{"formula": "AlCl3 adsorbed on Mo(321)", "xc": "rev-vdW-DF2", "remark": "some starts fell apart, so it may be short-lived", "d_min(Al–Mo), adsorbate Al to surface Mo [Å]": 2.59, "d_min(Cl–Mo), adsorbate Cl to surface Mo [Å]": 2.60, "d_max(Al-Cl) within the adsorbate [Å]": 2.39}